DFT results

hexagonal AlMo4C2As (P-6m2) by rVV10 (remark: doubtful: it includes the strain energy of another functional's geometry) -> enthalpy of formation -0.04 eV per atom
TaCu2Al3 (P4/mmm) by PET-OMat-S (machine-learned potential) -> enthalpy of formation -0.20 eV per atom
tetragonal GaCuSiSe4 (I-4) by r2SCAN+D3(BJ) (remark: doubtful: it includes the strain energy of another functional's geometry) -> enthalpy of formation -0.53 eV per atom
orthorhombic Mo2ZrTaP4 (Pmm2) by r²SCAN -> enthalpy of formation -0.92 eV per atom
tetragonal MoCs2F5 (P4/mmm) by LDA (remark: not the ground state) -> enthalpy of formation -2.87 eV per atom
Sr2PdH4 (I4/mmm) by PBEsol -> enthalpy of formation -0.57 eV per atom
rhombohedral Ga5N4Sb (R3m) by r²SCAN -> enthalpy of formation -0.40 eV per atom
monoclinic Sn3HgS2Te2 (Cm) by PET-OMat-S (machine-learned potential) -> enthalpy of formation -0.22 eV per atom